r2SCAN meta-GGA predicts that SrMgCdP2 in No. 11 has a calculated direct gap E_g^dir of 1.62 eV. HSE06 hybrid DFT gives RhSbSe in P213 a calculated direct gap E_g^dir of 1.54 eV. HSE06 hybrid DFT predicts that Rb2Mg3Mo6O16 in No. 194 has a calculated direct gap E_g^dir of 2.78 eV. HSE06 hybrid DFT gives SrMgB2O5 in P21/c a calculated direct gap E_g^dir of 6.65 eV. r2SCAN+rVV10 gives BiAl3Te6 in No. 12 a calculated direct gap E_g^dir of 1.32 eV. HSE06 hybrid DFT predicts that chalcopyrite BeSiAs2 has a calculated direct gap E_g^dir of 1.65 eV, a calculated band gap in the presence of spin-orbit coupling of 1.54 eV, a theoretical density of 4.12 g cm⁻³ and a decomposition energy ΔE_d (compound minus competing phases) of -111 meV/atom. HSE06 hybrid DFT gives NdAgCl4 in No. 125 (remark: 4f levels left out) a calculated direct gap E_g^dir of 4.78 eV. HSE06 hybrid DFT gives Sr2InAlO5 in No. 46 a calculated direct gap E_g^dir of 3.39 eV.